DFT results

We ran optB88-vdW on the (100) surface of HfZr2Ti3N6 (C2/m) (9.3 Å film) and found that its electron work function is 2.7 eV.

We ran GGA-PBEsol on tetragonal CoNiAl2 (No. 123) and found that its average volume per atom is 11 A^3/atom.

When a neutral N_C center in trigonal TaNbCN (No. 156) (36 atoms/cell) is calculated with r2SCAN meta-GGA, the average outward displacement of the defect's nearest neighbors is 0.004 Å and the maximum displacement of a host atom from its unrelaxed position is 0.016 Å.

When Nb2O5 (phase not stated) is measured, the electron affinity is 4.25 eV. We ran PBE0@PBE on the (010) surface of Nb2O5 (Pmmn) (12.9 Å film) and found that its E_vac − E_CBM is 3.5 eV.

When a neutral V_Zn center (3-fold site) in rhombohedral Zn3GeO4 (No. 160) (vs. pure elements, 32 atoms/cell) is calculated with rev-vdW-DF2, the ΔEf is 0.8 eV.

When a (0001)-cut slab of lithium metaniobate (≈9-Å-thick layer) is calculated with HSE06@PBE, the valence band maximum below the vacuum level is 7.9 eV.

We ran AM05 on monoclinic LaYNb2O8 (No. 5) and found that its calculated widest gap in the density of states around EF is 3.570 eV and its calculated gap between the highest occupied and lowest unoccupied levels is 3.570 eV.

When a 2D sheet of monoclinic ordered Sn0.5Ge0.5F2 (No. 4) (1-layer-thick film) is calculated with PET-MAD-S 1.6 (machine-learned potential) (remark: doubtful: it includes the strain energy of another functional's geometry), the energy of cleavage is 0.2 J/m².

When orthorhombic MoReSn2S8 (No. 25) is calculated with PBE+D3(BJ), the cell length a is 3.297 Å, the lattice constant b is 11.79 Å and the length of lattice vector c is 6.217 Å.

We ran r2SCAN+rVV10 on NiPtAg6Cu8 (Pm) and found that its calculated band gap is 0.0 eV.

We ran GGA-PBE on the (110) surface of ZrCoBi (F-43m) (4.4 Å film) and found that its E_surf is 1.3 J/m².

When 2H-tungsten(IV) telluride is calculated with MS2, the CBM effective mass is 0.42 m_0.

When orthorhombic Cr2SbBr2I (No. 25) is calculated with rev-vdW-DF2, the average volume per atom is 27 A^3/atom.

When trigonal ordered TiSTe0.25Se0.75 (No. 156) is calculated with RPBE (remark: doubtful: it includes the strain energy of another functional's geometry), the ΔHf is -1.1 eV per atom.

When trigonal Sc2InAl3N6 (No. 156) is calculated with GGA-PBE, the elastic constant C33 is 237.2 GPa, the elastic constant C44 is 50.89 GPa, the largest normal-mode wavenumber at the simulation cell's Brillouin-zone center is 773.7 1/cm and the enthalpy of mixing ΔH_mix from the P3m1 end members InAlN2 and ScAlN2 is 12.74 meV atom⁻¹.

When ZrSiGeO6 (P2) is calculated with DFT-LDA (remark: doubtful), the hole eff. mass (directional harmonic avg.) is 2.598 m_0.

When In7Bi (P-6m2) is calculated with MACE-MPA-0 (machine-learned potential), the ΔHf is 0.0 eV per atom.

When trigonal WRuSi (No. 157) is calculated with SCAN (remark: doubtful: the average over energy may be far from the value at the Fermi level itself, and can even change the other way), the average DOS within approximately ±0.4 eV of the Fermi level is 0.791 states/eV per atom.

When a N_O center (site 2 of 3) in monoclinic ordered Ge0.25Si0.75O2 (No. 12) (x_N = 12.5%) is calculated with MS2, the total magnetic moment per cell is 1 Bohr magnetons and the largest atomic spin magnetic moment is 0.309 Bohr magnetons.

We ran r2SCAN+rVV10 on a (110)-cut slab of indium monoantimonide (≈9 Å thick, Sb → P substitution at the outermost Sb sites) and found that its valence band maximum below the vacuum level is 5.1 eV.

We ran r2SCAN meta-GGA on tetragonal Ag3Al4 (No. 139) and found that its cell length a is 2.849 Å and its length of lattice vector c is 28.31 Å.

When tetragonal dicobalt boride (No. 140) is calculated with DFT-LDA (remark: doubtful: it includes the strain energy of another functional's geometry), the ΔHf is -0.3 eV per atom.

When the monoclinic ScBN2 (001) surface (No. 12) (slab thickness = 9.8 Å) is calculated with GGA-PBE, the electron work function is 4.3 eV.

We ran MACE-MPA-0 (machine-learned potential) on Co2GeSi (P21) and found that its average volume per atom is 12 A^3/atom.